[DFT-r2SCAN] AgZnPO4 (silver zinc phosphate) (I-4), +1.6% biaxial strain in the (001) plane: ε_⊥ (normal to the (001) plane) = -2.704 %
[DFT-r2SCAN] ZnAlBO4 (I-4), +1.6% biaxial strain in the (001) plane: ε_⊥ (normal to the (001) plane) = -2.070 %